Computed values

Compound  Symmetry  System  Functional  Remark  Result  lab value
MgZnHgTe3  Imm2  (100) surface, 11.2 Å film  HSE03  -  calculated minimum direct band gap 1.796 eV  -
tetragonal Na4OBr2 (001) surface  #139  slab thickness = 7.3 Å  PBE  -  calculated Eg 2.2 eV  -
trigonal Hf2ZrC3  #164  -  PET-OMAD-S (machine-learned potential)  -  formation enthalpy -1.0 eV per atom  -
rhombohedral Ge3Si  #160  Sb at the Ge position (next to 4 Ge), site fraction 1/21  PET-MAD-S 1.6 (machine-learned potential)  -  substitution energy 0.7 eV  -
cubic CoRuAl2  #225  neutral Al antisite on the Co site, 32-site supercell  PBE  -  mean outward relaxation of the nearest neighbours around the defect 0.111 angstrom; greatest distance moved by any host atom 0.111 angstrom  -
hexagonal Zr2TaC  #194  neutral Ta self-interstitial, supercell size: 32 atoms, reference: pure elements  PET-OMAD-S (machine-learned potential)  -  defect formation enthalpy ΔHf 2.2 eV  -
monoclinic In3Al4PAs6  #8  -  MACE-MPA-0 (machine-learned potential)  -  formation enthalpy -0.4 eV per atom  -
Bi4Sb2Te9  C2/m  -  HSE06  -  calculated minimum direct band gap 0.693 eV  -
trigonal MnZnS2 (11-20) surface  #156  slab thickness = 3.8 Å  r2SCAN  not the ground state  highest spin moment of any atom 4.403 Bohr magnetons  -
orthorhombic NaLi2N3O6  #44  -  PBEsol  doubtful: it includes the strain energy of another functional's geometry  mixing energy relative to NaNO2 and LiNO2 in the Imm2 structure 13.00 meV atom⁻¹  -
rhombohedral Mg2CdZnO4  #160  Ga at the Zn position, site fraction 1/4  PBE  -  lattice parameter along the a axis 3.100 angstrom; lattice constant c 31.18 angstrom; ⟨d⟩ from the doped site to its 6 NNs 2.079 angstrom; relative change in volume per atom 0.762 %  -
SnO2  P63mc  -  rev-vdW-DF2  -  calculated Eg 1.5 eV  SnO2 (tetragonal, P42/mnm): band gap = 3.6 eV
PbNCSCl  P21/m  -  rev-vdW-DF2  -  electron band mass 0.90 m_e  -
Ge3SSeTe  Cm  (010) surface, 7.9 Å film  HSE06@PBE  -  calculated minimum direct band gap 1.255 eV  -
CsErSe4  P4/nbm  -  MACE-MPA-0 (machine-learned potential)  not the ground state  second-order elastic constant C44 10.93 GPa; Poisson's ratio (Hill) 0.301; longitudinal sound velocity vl (polycrystalline) 3.269 km/s; polycrystalline transverse sound velocity 1.743 km/s; ΘD (elastic) 187.3 K  -
bixbyite In2O3  Ia-3  Cd substituting for In (site 2 of 2), 1 in 16  MS2  -  total magnetization of the cell 1 Bohr magnetons; highest spin moment of any atom 0.102 Bohr magnetons  -